Computed values

Compound  Space group  Case  Functional  Remark  Formation energy relative to that of W on Ni's site [eV]  Formation energy relative to the most stable W site in the extreme Ni-rich limit, where a native defect has zero formation energy [eV]  Formation energy relative to the most stable W site in the extreme Al-rich limit, where a native defect has zero formation energy [eV]  Relative formation energy of W (most stable site = 0) at chemical potentials midway between the two limits [eV]
Ni2Al3  P-3m1  interstitial W next to a vacancy of Ni, in a hole beside the vacant site  GGA-PBEsol  not checked against measurements  -0.57  1.25  0.33  0.79